r2SCAN run on Ca3CuGa3Sn2 [P-62m, No. 189] finished: DOS at EF with SOC = 0.23 per eV per atom
r2SCAN+rVV10 run on C8H8Br2N4O2Re [C2/c] finished: mean Bader atomic volume of rhenium = 13.9 Å³, mean Bader atomic volume of carbon = 10.3 Å³, mean Bader atomic volume of oxygen = 20.2 Å³, mean Bader atomic volume of nitrogen = 13.2 Å³, mean Bader atomic volume of hydrogen = 5.2 Å³, mean Bader atomic volume of bromine = 36.5 Å³
r2SCAN run on Y2GeSi2 [Immm, No. 71] finished: nearest-neighbour Si–Si distance = 2.38 Å, shortest Ge–Si bond length = 2.75 Å, shortest Y–Si bond length = 2.98 Å
r2SCAN+rVV10 run on Tl2BaPbCl6 [P21/c] finished: Tl 6s orbital occupancy per atom = 2.0, occupied Tl 6s band centre relative to the VBM = -2.92 eV, Tl 6p orbital occupancy per atom = 0.8, Ba 5p orbital occupancy per atom = 6.0, occupied Ba 5p band centre relative to the VBM = -11.03 eV, Pb 6s orbital occupancy per atom = 2.0